DFT results

Compound, Space group, Method, Remark, me* [mₑ]
orthorhombic Cd2HgS2Te, #44, DFT (r2SCAN), -, 0.08
monoclinic SrCa5O6, #12, vdW-DF-cx, doubtful, 0.54